{"compound": "a-InGaZnO4 (cooling rate 3 K/ps)", "system": "metal atom (of those within 4 Å) whose 1s level changes most at an O vacancy (charge +2)", "method": "LAK ΔSCF on r²SCAN geometries", "remark": "not checked against measurements; a learned potential made the glass; some sites include a lasting rearrangement of the glass", "1σ width of the In 3d core-level shift (CLS) distribution for the 15 sites where that species is In [eV]": 0.26, "1σ width of the Zn 2p core-level shift (CLS) distribution for the 12 sites where that species is Zn [eV]": 0.31}